DFT results

We ran r2SCAN with HSE06 band edges on P at the Si position in CdCu2SiSe3S (space group Cm) and found that its transition level above valence band (+1/0) is 1.24 eV, its transition level below conduction band (+1/0) is 0.43 eV, its transition level above valence band (0/-1) is 1.50 eV and its transition level below conduction band (0/-1) is 0.17 eV.